| Crystal | Space group | Method | Result |
|---|---|---|---|
| Sr3CrRuO7 | I4mm, No. 107 | DFT-r2SCAN | ΔHf -2.5 eV/atom |
| CsB3S5 | P-421m | DFT-PBE | volume 24 A^3/atom |